DFT results

- the aqueous equilibrium [Sn(H2O)5]²⁺ + C2H4NO2⁻ ⇌ [Sn(C2H4NO2)(H2O)2]⁺ + 3 H2O, ligand, in any protonation state: glycinate: r2SCAN-D4/SMD//B3LYP-D4 with 12 explicit outer waters (remark: the same calculation in ωB97M-V/SMD missed its lab check; the method's mean absolute error on like measurements is 1.9 log units) log₁₀ K_bind (25 °C) 4.8
- aqueous equilibrium [AuI2]⁻ + I⁻ ⇌ [AuI3]²⁻: PBE0-D3(BJ)/SMD//B3LYP-D4 with 12 explicit outer waters (remark: the same calculation in ωB97M-V/SMD missed its lab check; the method's mean absolute error on like measurements is 2.2 log units; a species often fell apart among outer waters) log₁₀ K_bind (25 °C) -5.8
- ligand exchange reaction [Zn(H2O)6]²⁺ + CH4N2O → [Zn(CH4N2O)(H2O)5]²⁺ + H2O in water, ligand, in any protonation state: urea: ωB97M-V/SMD//B3LYP-D4 with 12 explicit outer waters (remark: this method missed its lab check; the method's mean absolute error on like measurements is 1.8 log units) log₁₀ K_bind (25 °C) 0.4, standard Gibbs free energy change for the reaction at 25 °C -2.4 kJ/mol
- aqueous-phase complex formation equilibrium [Ga(H2O)6]³⁺ + C4H4NO2⁻ ⇄ [Ga(C4H5NO2)(OH)(H2O)4]²⁺ + H2O, ligand, in any protonation state: succinimidate: ωB97M-V/SMD//B3LYP-D4 with no outer waters (remark: this method missed its lab check; the method's mean absolute error on like measurements is 8.1 log units) log₁₀ K_bind (25 °C) 15.3, standard Gibbs free energy change for the reaction at 25 °C -87.2 kJ/mol